{"compound": "tetragonal Ag₂AlBS₄", "space_group": "I4̄", "method": "optB88-vdW", "lowest optical-branch frequency at the BZ center (negative for an imaginary mode) [cm-1]": 22.91}